First-principles data

At the TASK level, an O vacancy with added 2 H near the interface of amorphous Al2O3 on amorphous InGaZn4O7 (0.2 Å into the amorphous Al2O3 from interface 1) (remark: one site in one model; one charge is only metastable; the same calculation in HSE06 missed its lab check) shows a +1/0 trap level above the valence band edge of amorphous InGaZn$_{4}$O$_{7}$ of -0.06 eV.

According to HISS, O interstitial near the amorphous HfO$_{2}$/amorphous InGaZn$_{4}$O$_{7}$ interface (3.3 Å into the amorphous InGaZn4O7 from interface 1, bonded to 1 O + 2 Zn at charge 0, bonded to 1 Hf + 3 Zn at charge -2) (remark: one site in one model; a metastable level in HSE06; includes a wider rearrangement of the stack; the defect moves or rebonds away from this site; its depth differs with its charge; the same calculation in HSE06 missed its lab check) has a 0/-1 trap level above the valence band edge of amorphous InGaZn$_{4}$O$_{7}$ of 2.31 eV.